DFT results

compound; theory; result
SrAl4O7(100) with a Re(10-10) overlayer; r2SCAN+rVV10; "shortest nearest-neighbor distance across the interface 2.11 Å; interface dipole 2.56 eV"
SrIn2P2(10-10) with a LuMg(100) overlayer; r2SCAN+rVV10; "shortest nearest-neighbor distance across the interface 2.60 Å; interface dipole 0.164 eV"
AgLaOS(001) with a MgO(100) overlayer, coincidence cell 3; r2SCAN+rVV10; shortest nearest-neighbor distance across the interface 2.32 Å
Fm-3m Pb(100) on Fm-3m SnTe(100); r2SCAN+rVV10; "shortest nearest-neighbor distance across the interface 3.18 Å; interface dipole -0.260 eV"
Fm-3m Ag(110) on P21212 As2SO6(001); r2SCAN+rVV10; "shortest nearest-neighbor distance across the interface 2.38 Å; interface dipole 0.420 eV"
TiO2(100) (P42/mnm) with a CrO2(100) overlayer; r2SCAN+rVV10; "shortest nearest-neighbor distance across the interface 1.92 Å; interface dipole -0.762 eV"
Fddd TiSi2(010) on Pnma SrCaGe(001); r2SCAN+rVV10; "shortest nearest-neighbor distance across the interface 2.64 Å; interface dipole 2.09 eV"
CaMg2N2(10-11) with a ScGe2(010) overlayer, coincidence cell 3; r2SCAN+rVV10; "shortest nearest-neighbor distance across the interface 1.86 Å; interface dipole 2.07 eV"
Fm-3m Rh(100) on Fd-3m C(100); r2SCAN+rVV10; shortest nearest-neighbor distance across the interface 1.85 Å
P42/mnm IrO2(100) on Fdd2 Ag2O3(010); r2SCAN+rVV10; "shortest nearest-neighbor distance across the interface 1.79 Å; interface dipole 0.0421 eV"
Sr2SnS4(100) with an Au(110) overlayer, coincidence cell 2; r2SCAN+rVV10; "shortest nearest-neighbor distance across the interface 2.42 Å; interface dipole 1.98 eV"
Si2N2O(100) with a monoclinic MoO2(10-1) overlayer; r2SCAN+rVV10; shortest nearest-neighbor distance across the interface 1.67 Å
Ge(100) with a Bi2TeO5(100) overlayer; r2SCAN+rVV10; "shortest nearest-neighbor distance across the interface 1.93 Å; interface dipole -1.59 eV"
MgTe2O5(010) with a Re(10-10) overlayer; r2SCAN+rVV10; "shortest nearest-neighbor distance across the interface 1.78 Å; interface dipole -0.451 eV"
Sr3GaN3(0001) with a hexagonal C(0001) overlayer; r2SCAN+rVV10; "shortest nearest-neighbor distance across the interface 3.41 Å; interface dipole 1.02 eV"
P6/mmm ZrB2(0001) on Pnma BaCl2(001), fit 3; r2SCAN+rVV10; "shortest nearest-neighbor distance across the interface 2.68 Å; interface dipole 3.18 eV"
Mo3Al2C(100) with a hexagonal NbN(10-12) overlayer; r2SCAN+rVV10; shortest nearest-neighbor distance across the interface 1.94 Å
PdS(110) with a Cu(111) overlayer; r2SCAN+rVV10; "shortest nearest-neighbor distance across the interface 2.19 Å; interface dipole -0.827 eV"
TiO2(101) (P42/mnm) with a TaTe2(20-1) overlayer; r2SCAN+rVV10; "shortest nearest-neighbor distance across the interface 3.16 Å; interface dipole -0.189 eV"
CaCN2(01-12) with an YNi2(100) overlayer; r2SCAN+rVV10; "shortest nearest-neighbor distance across the interface 2.04 Å; interface dipole 1.56 eV"
AlInAs2(100) [zincblende (110)] with a Rh(111) overlayer, coincidence cell 4; r2SCAN+rVV10; "shortest nearest-neighbor distance across the interface 2.32 Å; interface dipole 0.783 eV"
CaO(100) with a NiAl(110) overlayer; r2SCAN+rVV10; "shortest nearest-neighbor distance across the interface 1.88 Å; interface dipole 2.57 eV"
Fm-3m YB12(100) on Pnma La2TiO5(100), fit 3; r2SCAN+rVV10; "shortest nearest-neighbor distance across the interface 1.37 Å; interface dipole 2.92 eV"
Pnma Ru2Si(100) on I-42d CaGeN2(110), fit 2; r2SCAN+rVV10; shortest nearest-neighbor distance across the interface 1.88 Å
P-3m1 Nd2O3(01-11) on P3221 SiO2(10-10); r2SCAN+rVV10; shortest nearest-neighbor distance across the interface 1.58 Å
ThOSe(001) with an Al(100) overlayer; r2SCAN+rVV10; "shortest nearest-neighbor distance across the interface 2.49 Å; interface dipole -0.359 eV"
trigonal Si3N4(10-10) with an Au(111) overlayer; r2SCAN+rVV10; "shortest nearest-neighbor distance across the interface 2.05 Å; interface dipole -0.00109 eV"
LiC(112) with a Ti2AlC(0001) overlayer; r2SCAN+rVV10; "shortest nearest-neighbor distance across the interface 2.13 Å; interface dipole 1.89 eV"
Ag2BaSnSe4(100) with a LiGa(111) overlayer; r2SCAN+rVV10; "shortest nearest-neighbor distance across the interface 2.44 Å; interface dipole -1.68 eV"
RbErO2(0001) with an Au(111) overlayer; r2SCAN+rVV10; "shortest nearest-neighbor distance across the interface 3.41 Å; interface dipole 3.74 eV"
ZnTe(110) with an Al(111) overlayer; r2SCAN+rVV10; "shortest nearest-neighbor distance across the interface 2.55 Å; interface dipole -0.286 eV"
Sr2Nb2O7(010) with an Al(110) overlayer; r2SCAN+rVV10; "shortest nearest-neighbor distance across the interface 1.79 Å; interface dipole 0.738 eV"